Formula; Symmetry; Functional; net magnetization [Bohr magnetons per atom]
rhombohedral Pt8MgSr7F48; R-3, no. 148; r²SCAN0; 0.00
trigonal HfMgLu2Te6; P-31m, no. 162; r²SCAN+rVV10; 0.00